First-principles data

Within rev-vdW-DF2, an ordered monolayer of the alcohol C8H18O (R-OH → RO* + ½ H2, R = octyl) on clean Ir(111) (1-molecule cell, 3.93 molecules/nm²) (remark: this kind of calculation missed its lab check; such tilts were far too large) is found to have an off-normal tilt of the molecular chains of 48 °.